InAlN2 in P3m1, -3% uniaxial strain along [0001]
functional: WC
mean atomic volume: 12.7 A^3/atom

marcasite-type FeP2, (001)-plane biaxial strain: +3%
functional: MACE-MPA-0 (machine-learned potential)
mean atomic volume: 13.0 A^3/atom